Calculated properties

[RPBE//rev-vdW-DF2] surface reaction MoOI2_ads → MoOI_ads + I_ads on tetragonal MoSi2(110) terminated by both Mo and Si atoms (remark: the saddle has no imaginary mode on a rigid slab): intrinsic activation energy of the surface step, from the adsorbed reactant = 0.38 eV
[r2SCAN+rVV10 on r2SCAN geometries] TaN (P-62m), cleavage on the (10-11) plane, ε-phase structure, cut between atomic planes 0.53 Å apart, with N outermost on both sides (remark: not checked against measurements; r2SCAN probably overstates the clean faces' magnetism): ideal work of separation to form two surfaces relaxed with (1×1) periodicity = 5.83 J/m^2, unrelaxed cleavage energy (total for both faces) = 6.55 J/m^2, maximum traction under rigid separation (estimated at the r2SCAN peak-traction opening) = 51.2 GPa
[r2SCAN+rVV10//rev-vdW-DF2] cyclo[CH2CH2CHCHCHCHCHCH] adsorbed on an Al/Cu-terminated η2-CuAl(001) slab (axes b < c < a) (remark: the same calculation in rev-vdW-DF2 missed its lab check on binding energies): Gibbs adsorption energy within the harmonic approximation at 200 °C and 10 Pa = -1.39 eV, Gibbs adsorption energy within the harmonic approximation at 300 °C and 10 Pa = -1.10 eV, Gibbs adsorption energy within the harmonic approximation at 400 °C and 10 Pa = -0.81 eV
[r2SCAN] non-crystalline In–Ga–Zn oxide with [In]:[Ga]:[Zn] = 1:1:4, O atom (bonded to 1 Ga and 3 Zn; 3.90 Å from the defect) at an O vacancy with one H 3.0 Å away (charge -1; as H on metal; the missing O was bonded to 1 In and 2 Zn; the metals nearest to the vacant site are In at 1.5 Å, Zn at 1.7 Å, Zn at 2.6 Å, Ga at 3.1 Å and Zn at 3.1 Å) (remark: such values missed their lab check; a learned potential made the glass; metals trap two of the electrons, and in HSE06 such forms are almost never as stable as charge +1): nuclear quadrupole coupling constant C_Q of ¹⁷O = -2.50 MHz, EFG tensor asymmetry = 0.69
[r2SCAN] non-crystalline In–Ga–Zn oxide with [In]:[Ga]:[Zn] = 4:1:1, In atom (bonded to 5 O; 3.20 Å from the defect) at an O vacancy holding one H (charge +1; as H on metal; the missing O was bonded to 3 In; nearest metals In at 2.1 Å, In at 2.2 Å, In at 2.2 Å, In at 3.0 Å and In at 3.5 Å) (remark: not checked against measurements; a learned potential made the glass; without the cell's charged background, about 0.2 eV higher per unit of positive charge; with the core hole its sign may differ): initial-state In 1s binding energy relative to the average for indium in the defect-free film = 0.43 eV, ΔE_B(In 1s, initial state) with respect to the same site in the defect-free cell = 0.10 eV
[ωB97M-V/C-PCM//B3LYP-D4] rupture of the Si–N linkage upon HF2⁻ attack on Si(NH2)2(OH)–NHSiH3 (a molecular model of silicon nitride) in aqueous media, 1 M etchant, no further explicit water, associative path (remark: this method missed its lab check; the change with temperature is unreliable; probably overstates the barrier, as another protonated group would leave first; with so few waters the barrier may be far off; ωB97M-V's Si-N barriers are far below those from measured etch rates): log10 of the pseudo-first-order Eyring rate constant per bond in s⁻¹ at 80 °C and 1 mol/L etchant = 2.4
[HISS] Ge (germanium), Ga_Ge–S_Ge center, μ_tot(q = +1) = 0 μB, μ_tot(q = 0) = 1 μB (remark: such values missed their lab check): vertical emission energy for radiative electron capture at charge state +1 = 0.20 eV, vertical electron photoionization energy of the defect in charge state 0 = 0.29 eV, vertical emission energy for radiative capture of a hole by the defect in charge state 0 = 0.77 eV, vertical photoionization energy for hole emission from charge state +1 = 0.86 eV
[r2SCAN+rVV10] β-Si3N4 (0001) surface without adsorbates, C atom (bonded to 3 C) of intact adsorbed Ru(EtCp)2, coverage 0.67 × 10¹⁴ cm⁻² (remark: the surface is metastable, as it has a lower form; partly dissociated, with a bond stretched by over 18%): min. C-C bond distance = 1.37 Å, longest C–C bond length = 1.49 Å, height above the topmost non-hydrogen atom of the adsorbate-free surface = 2.3 Å
[G0W0@ωB97X-D3(BJ)//ωB97X-D3(BJ)] gaseous SeH(SMe), name: hydrido(methanethiolato)selenium: binding energy of occupied level 1, counted from the highest, with levels of like energy grouped = 9.2 eV, binding energy of occupied level 2, counted from the highest, with levels of like energy grouped = 9.4 eV, binding energy of occupied level 3, counted from the highest, with levels of like energy grouped = 11.5 eV, binding energy of occupied level 4, counted from the highest, with levels of like energy grouped = 13.0 eV, binding energy of occupied level 5, counted from the highest, with levels of like energy grouped = 14.0 eV, binding energy of occupied level 6, counted from the highest, with levels of like energy grouped = 15.3 eV
[PW6B95-D3(BJ)//ωB97X-D3(BJ)] reaction of GeCl(OCH3)3 with CH3OH to form Ge(OCH3)4 and HCl in the gas phase: molar reaction enthalpy Δ_rH at T = 298 K = 35.3 kJ/mol
[r2SCAN with HSE06 band edges] magnesium aluminum oxide spinel, Se_O (remark: such peaks were too low in GaN): vertical emission energy for radiative electron capture by the +1 state = 3.68 eV
[HSE06 on r2SCAN geometries] amorphous InGaZnO4 (cooled at 3 K/ps), Ga atom (bonded to 4 O; 2.44 Å from the defect) at interstitial H (charge -1; as a hydroxyl; nearest metals Ga at 2.4 Å, Ga at 2.4 Å, Zn at 2.6 Å, Ga at 3.2 Å and Ga at 3.3 Å) (remark: such values missed their lab check; a learned potential made the glass; it may ionize in a larger cell; metals trap two of the electrons, and in HSE06 such forms are almost never as stable as charge +1): ⁷¹Ga QCC (C_Q) = 19.7 MHz